Computed values

Q: What does r2SCAN meta-GGA give for an O atom (bonded to 1 In and 3 Zn; 3.46 Å from the defect) at an O vacancy (charge +2; the missing O was bonded to 4 Zn; nearest metals Zn at 1.7 Å, Zn at 2.4 Å, Zn at 2.7 Å, Zn at 2.9 Å and In at 3.1 Å) in amorphous oxide of In and Zn in the atomic ratio 1:5 (remark: such values missed their lab check; a learned potential made the glass; includes a lasting rearrangement of the glass)?
A: The ¹⁷O quadrupole coupling C_Q (eQV_zz/h) is -2.45 MHz and the quadrupole asymmetry parameter η is 0.58.

Task: estimate the r²SCAN with a full core hole result for an O atom (neighbours Ga at 1.78 Å (which has 4 O), Ga at 1.79 Å (4 O)) in amorphous oxide of In and Ga in the atomic ratio 1:5 (non-defective cell, melt-quench realization 6, spectrum broadened by 1 eV, photon energies calibrated using the experimental ZnO peak) (remark: such values missed their lab check; a learned potential made the glass).
Answer: leading-edge position of the O K-edge XAS at σ_abs = 0.25 Mb 531.62 eV, center of gravity of the O K-edge absorption from 528 to 548 eV 538.35 eV, X-ray absorption peak energy E_p (O K edge, 1st of 4 peaks) 533.5 eV, energy of the 2nd of 4 peaks in the O K-edge XANES 534.9 eV, position of the 3rd of 4 oxygen K-edge X-ray absorption peaks 537.9 eV and X-ray absorption peak energy E_p (O K edge, 4th of 4 peaks) 544.0 eV

Q: What does binary-encounter-Bethe (BEB) theory on G0W0 levels//ωB97X-D3(BJ) give for gaseous RuOBr3 (name: tribromooxoruthenium) (remark: not checked against measurements)?
A: The total electron-impact ionization cross section Q_ion(10 eV) is 0.0375 Å², the total electron-impact ionization cross section Q_ion(12 eV) is 0.891 Å², the total electron-impact ionization cross section Q_ion(15 eV) is 3.71 Å², the total electron-impact ionization cross section Q_ion(20 eV) is 8.33 Å², the total electron-impact ionization cross section Q_ion(30 eV) is 14.1 Å² and the total electron-impact ionization cross section Q_ion(50 eV) is 18.3 Å².

Task: estimate the LDA + Kubo-Greenwood on PBEsol geometries result for randomly placed Zr atoms on Al sites in NiAl (Pm-3m) (11.8 per 100 lattice sites, or 24% of the Al sites, atoms at rest, averaged over directions).
Answer: residual resistivity ρ_0 91.5 uOhm cm and concentration-normalised residual resistivity of the defects 7.8 μΩ cm per % of sites

Q: What does RPBE give for N GB diffusion in bcc Ta (along the Σ3(112)[1-10] STGB) (remark: the same calculation in r2SCAN missed its lab check)?
A: The energy of N in the substitutional position above its ground-state configuration there is 2.64 eV and the interstitial N energy relative to the most stable N site there is 0.00 eV.

Task: estimate the PBEsol on r²SCAN geometries result for an Sb atom inserted into amorphous Cu50Ta50 (initially placed in the largest voids and relaxed, averaged over sites) (remark: not checked against measurements; a learned potential made the glass).
Answer: solution energy relative to bulk Sb 0.59 eV and solution energy at the easiest hop's saddle against bulk Sb 1.71 eV

Q: What does r²SCAN ΔSCF on r²SCAN+rVV10 geometries give for a surface Hf atom (bonded to 4 O and 2 F, and to N of the adsorbate; 0.9 Å below the adsorbate-free surface's top heavy atom) beside intact adsorbed SiMe3(NMe2) on F-terminated monoclinic HfO2(001) (7.6 bridging F/nm²) (adsorption density 0.95 nm⁻²) (remark: its lab check passed, but had no case like this; one of several forms of this termination; the surface is metastable, as it has a lower form; less sure for a transition metal in a compound)?
A: The ΔBE(Hf 4f7/2) vs. the substrate peak is 0.09 eV, the ΔBE_initial(Hf 4f7/2) vs. substrate peak is -0.06 eV and the relaxation contribution to the Hf 4f7/2 chemical shift with respect to the substrate peak is 0.15 eV.

Q: What does PBEsol+SOC + Landauer transport give for Ti at the Σ3 (112)[1-10] symmetric tilt grain boundary in fcc Ir (substituting for Ir, 1.38 solute atoms per nm²) (remark: the same calculation in r2SCAN missed its lab check on pure metals' clean boundaries; the solute hardly binds there; the solute's site lies off the boundary plane; may not be converged)?
A: The Δγ_GB (specific resistance change from the clean GB) is 0.090 fΩ m², the RA is 0.691 fΩ m², the R̄ is 56.8 % and the area-normalised Landauer conductance, G/A is 0.8215 ×10¹⁵ S/m².